DFT results

Br1 Rb1 (Pm3̄m), biaxially strained by -2% in the (001) plane
functional: LDA
calculated lowest direct band-gap energy E_dir: 4.307 eV
measured: unstrained Br1 Rb1 (rock salt, Fm-3m): band gap = 7.2 eV (mostly low-temperature values)